orthorhombic BaAg2HfS4 (space group I222) / r²SCAN+rVV10 / theoretical least direct gap 1.64 eV / theoretical band gap with spin-orbit coupling 1.28 eV
orthorhombic Cr2MnCo (space group Pmmm) / r2SCAN meta-GGA / formation energy 0.0 eV per atom
orthorhombic YAg7Ga5 (space group Imm2) / r2SCAN meta-GGA / interband ε2 (3 eV) 11 / interband ε2 (5 eV) 4.6
LaMn3Ga4O12 (space group Im-3) / r²SCAN+U shifted to the HSE06 gap / refractive index at long wavelengths 2.11 / electronic permittivity 4.44 / refractive index at 589 nm 2.16 / Abbe number 28 / onset of direct absorption at 1 per μm 4.45 eV / theoretical onset above band gap 0.05 eV
rhombohedral HgGeI2 (space group R3m) / HSE06 hybrid DFT / theoretical least direct gap 2.32 eV / theoretical band gap with spin-orbit coupling 2.18 eV / theoretical least direct gap with spin-orbit coupling 2.18 eV
tetragonal CaVRh2 (space group P4/mmm) / r2SCAN meta-GGA / wavelength (dip in reflectance) 700 nm / reflectance (dip in reflectance) 54 %
cubic Fr2PdCl6 (space group Fm-3m) / r²SCAN+rVV10 shifted to the HSE06 gap / refractive index at long wavelengths 1.98 / electronic permittivity 3.94 / refractive index at 589 nm 2.12 / onset of direct absorption at 1 per μm 2.94 eV / theoretical onset above band gap 0.35 eV / onset of direct absorption at 10 per μm 3.09 eV
triclinic C14H13ClCuN2O6 (space group P-1) / r²SCAN+rVV10 / other spins edge below the valence band top 0.11 eV / other spins edge above the conduction band bottom 1.18 eV
monoclinic NiMn4O8 (space group C2/m) / r²SCAN+U / gap slope with pressure -29.2 meV/GPa / theoretical gap slope with log volume 2.60 eV / theoretical least direct gap slope with log volume 1.40 eV / log moment slope with log volume 0.22 / hydrostatic bulk modulus 88.9 GPa
tetragonal FeCuZn (space group I4mm) / r2SCAN meta-GGA / interband ε2 (3 eV) 10 / interband ε2 (5 eV) 6.7
triclinic C36H38 (space group P-1) / r²SCAN + SOC / valence spin splitting 0.00 meV / valence spin splitting coefficient α 0.00 eV Å / conduction spin splitting 0.00 meV / conduction spin splitting coefficient α 0.00 eV Å
monoclinic C17H17N3O2S (space group P21) / r²SCAN+rVV10 / mean electron effective mass 19.00 electron masses
tetragonal ordered Mg2Ge0.5Si0.5 (space group P4/mmm) / HSE06 hybrid DFT / theoretical least direct gap 0.53 eV / theoretical band gap with spin-orbit coupling 0.40 eV
tetragonal CuAg2Au (space group P4/nmm) / r2SCAN meta-GGA / colour CIELAB (L*) 90 / colour CIELAB (a*) 4 / colour CIELAB (b*) 17 / colour CIELAB (C*) 18
orthorhombic Zn2NBr (space group Pna21) / r²SCAN shifted to the HSE06 gap / refractive index at long wavelengths 2.13 / electronic permittivity 4.55 / refractive index at 589 nm 2.20 / birefringence at long wavelengths 0.049 / birefringence at 589 nm 0.049 / Abbe number 22
monoclinic vanadium dioxide (VO2) (space group C2/m) / r²SCAN+U / electron density of states mass 4.4 m_e / effective density of conduction states at 300 K 2.3e+20 per cm³ / distance to the next conduction band of its spin 0.05 eV / distance to the conduction bottom of the other spin 0.82 eV / hole mass 3.5 m_e / hole density of states mass 2.6 m_e